Simulation summary

| Crystal | Space group | System | Functional | Remark | Result |
|---|---|---|---|---|---|
| Eu2AlF7 | P-1, No. 2 | - | DFT (PBE) | - | computed min. direct gap 0.48 eV |
| Li2(HF)2(HF2)2·H2O | C2 | orbitals: F H Li O | r²SCAN+rVV10 | - | O p contribution to the monolayer valence band maximum 83 %; F s-orbital character of the CBM in the freestanding monolayer 12 %; F p-projected share of the lowest unoccupied states of the isolated monolayer 2 %; H s-orbital character of the CBM in the freestanding monolayer 18 %; Li s-orbital character of the CBM in the freestanding monolayer 54 %; O s-orbital character of the CBM in the freestanding monolayer 6 % |
| Y3Th2P4 | P-3m1, No. 164 | - | r²SCAN+rVV10 | the magnetic order is undecided | net magnetic moment μ 0.16 Bohr magnetons per atom |
| TlCuMnTe2 | Cc | - | r2SCAN meta-GGA | - | V/N 28.0 A^3/atom |
| Sc2NbB6 | P6/mmm, No. 191 | - | r2SCAN meta-GGA | - | D_calc 4.75 g/cm^3; cohesive energy 6.69 eV atom⁻¹; density of states at the Fermi level 0.178 per eV per atom |
| GdMgTl2 | P4/mmm | - | r2SCAN meta-GGA | - | V/N 25.3 A^3/atom |
| NASICON-type Na4Zr2Si3O12 | - | - | G₀W₀@r²SCAN, before the exciton | - | computed G0W0 band gap without excitonic effects 7.29 eV |
| stannite Cu2MnSnSe4 | I-42m, No. 121 | - | r²SCAN+rVV10 | - | V/N 23.3 A^3/atom |